{"compound": "OsLuH₅", "space_group": "Cmcm", "method": "r2SCAN", "shortest Os–H distance [Å]": 1.68, "shortest Lu–H distance [Å]": 2.22}